Calculated properties

1. Ge2SiY2 in C2/m, no. 12: mBEEF (remark: doubtful: it includes the strain energy of another functional's geometry) enthalpy of mixing ΔH_mix from the Immm end members Y2Ge3 and Y2Si3 18.84 meV per atom
2. Y4Si5Ge in C2/m: mBEEF (remark: doubtful: it includes the strain energy of another functional's geometry) enthalpy of mixing ΔH_mix from the Immm end members Y2Ge3 and Y2Si3 -0.916 meV per atom